Calculated properties

compound	space group	theory	result
LaPdGa₂	Cmmm	PET-OMAD-S (machine-learned potential)	energy of formation -0.76 eV per atom
ordered In₀.₅Sc₀.₅N	P3m1	LDA	calculated smallest direct gap 1.164 eV